First-principles data

1. Sr4PdAu7Sn2Ge6 (space group I-42m, #121): GGA-PBEsol mean atomic volume 21.6 Å3/atom
2. BaCaIrGa (space group R3m), (11-20) surface, 8.6 Å film: r²SCAN mean nearest-neighbor separation 2.706 Å, slab thickness d between the centres of the outermost atoms 7.133 Å, smallest interatomic separation 2.409 Å